LAK ΔSCF on r2SCAN geometries gives an In atom (with a share of the trapped electrons; neighbours O at 2.07, 2.10, 2.13 and 2.15 Å; nearest metal In at 3.05 Å; 4.56 Å from the defect) at interstitial H (charge -1; as a hydroxyl; nearest metals Ga at 2.4 Å, Ga at 2.5 Å, Zn at 2.5 Å, Zn at 2.7 Å and In at 2.9 Å) in amorphous InGaZnO4 of low density (5.53 g/cm³) (remark: not checked against measurements; a learned potential made the glass; metals trap two of the electrons, and in HSE06 such forms are almost never as stable as charge +1; includes a lasting rearrangement of the glass; without the cell's charged background, about 0.2 eV higher per unit of positive charge) a core-electron binding energy shift ΔCEBE of In 3d from the In mean in the defect-free film of -0.15 eV.